## ordered PtGe0.5Si0.5 in #11
DFT-PBE results
bulk modulus B_0: 152 GPa

## Al6C3O2 in #166
MACE-MPA-0 (machine-learned potential) results
remark: without LO-TO splitting
highest Γ-point phonon frequency: 739 cm-1